First-principles data

formula; case; method; remark; adsorption energy before reaction (negative if bound) [eV]; reaction energy (from the separated reactants to the separated products) [eV]; reaction energy (from the separated reactants to the adsorbed products, before desorption) [eV]; desorption energy of the gaseous product [eV]
α-cristobalite SiO2(101) surface with 4.9 single silanol groups/nm²; "reaction O-Mg(C5H5)* + H2O2 → O-Mg(OOH)* + CpH (co-reactant's ligand exchange; following O-H* + MgCp2 → O-Mg(C5H5)* + CpH; the grafted Mg is bonded to one O and one OH of the surface), computational cell spanning 1.63 nm^2"; rev-vdW-DF2//r²SCAN+rVV10; not checked against measurements; -0.85; -0.30; -0.96; 0.66